Q: What does HSE give for Li3ScI6 (C2)?
A: The computed bandgap energy is 3.4 eV.

Task: estimate the r²SCAN result for Mg<sub>8</sub>Co (I4/mmm).
Answer: volume per atom 21 Å^3/atom